DFT results

Task: estimate the DFT-r2SCAN result for Mg4Pd3Sn8 in P-4m2.
Answer: states at Fermi level with spin-orbit coupling 0.43 per eV per atom

Task: estimate the DFT-r2SCAN result for ZrPt5 in Cmmm.
Answer: states at Fermi level with spin-orbit coupling 0.64 per eV per atom and cohesive energy with spin-orbit coupling 5.95 eV/atom

Task: estimate the DFT-r2SCAN result for Ba6RhPdAu2 in R3.
Answer: states at Fermi level with spin-orbit coupling 0.68 per eV per atom

Task: estimate the DFT-r2SCAN result for Y2RuIr in P4/mmm.
Answer: states at Fermi level with spin-orbit coupling 0.43 per eV per atom and cohesive energy with spin-orbit coupling 5.74 eV/atom